Calculated properties

The reaction O-H* + MoCl5 → O-MoCl4* + HCl on amorphous HfO2 surface bearing 6.7 OH groups per nm² (1.19 nm² cell) was studied in optB88-vdW//r²SCAN+rVV10 (remark: r2SCAN+rVV10 missed its lab check on barriers; one patch of a glass that a learned potential made; the saddle may be that of another motion), where its transition-state energy relative to the separated reactants equals -1.88 eV.